Calculated properties

With r²SCAN+U+rVV10, we obtain for Fe₂CdTlI₈ in No. 1 a mean Bader effective charge QB of Tl of 0.64 e, a mean Bader effective charge QB of Cd of 0.89 e, a mean Bader effective charge QB of Fe of 1.09 e and a mean Bader effective charge QB of I of -0.46 e.

Calculations on PtMoSi in No. 62 with r2SCAN meta-GGA yield a mean Bader effective charge QB of Mo of 0.69 e, a mean Bader effective charge QB of Pt of -1.47 e and a mean Bader effective charge QB of Si of 0.78 e.